Computed values

formula & symmetry & case & method & remark & local Arrhenius slope −kB ∂ln D/∂(1/T) at 300 °C for net-transport, non-tracer D of Si within the basal plane [eV] & base-10 logarithm of the in-plane (basal) diffusion coefficient of Si for net transport rather than tracer motion, in cm²/s, at 100 °C & base-10 logarithm of the in-plane (basal) diffusion coefficient of Si for net transport rather than tracer motion, in cm²/s, at 300 °C & base-10 logarithm of the in-plane (basal) diffusion coefficient of Si for net transport rather than tracer motion, in cm²/s, at 400 °C \\
\hline
Ta₂Si (ditantalum silicide) & I4/mcm, #140 & 0.2 at.% excess Ta & PBEsol + transition-state theory with r2SCAN vibrations & the same calculation in r2SCAN missed its lab check on diffusion in compounds; a lower path may exist & 5.53 & -75.0 & -48.9 & -41.7 \\